DFT results

* BiNiNpO6 (#163): r²SCAN+U shifted to the HSE06 gap calculated absorption onset relative to the band gap 0.08 eV, E_onset (direct absorption, α = 10/μm) 2.89 eV, α_dir(589 nm) 1.7 per μm, ideal solar cell efficiency η (thickness L = 0.5 μm, direct absorption) 20.4 %
* Rb3Bi2USe6 (#12): r²SCAN+rVV10 electron DOS effective mass 1.0 m_e, N_c at 300 K 2.6e+19 per cm³, energy separation to the next conduction band of the same spin 0.40 eV, hole density-of-states effective mass 16 m_e, hole effective density of states (Nv) at 300 K 1.6e+21 per cm³, splitting between the top valence band and the next same-spin band 0.05 eV
* Na2HfGeTe4 (#10): r²SCAN+rVV10 shifted to the HSE06 gap long-wavelength index of refraction 3.42, electronic dielectric constant 11.7, real part of the complex refractive index at 589 nm 4.37, long-wavelength Δn 0.822, Δn at 589 nm 0.303, E_onset (direct absorption, α = 1/μm) 1.30 eV
* SrIrPtGe2 (#129): r2SCAN meta-GGA EFG tensor eigenvalue V_zz for Sr 0.73 ×10²¹ V/m², Sr quadrupolar asymmetry parameter η_Q 0.00, Sr quadrupolar coupling magnitude 5.40 MHz, highest pure quadrupole resonance frequency of strontium 0.900 MHz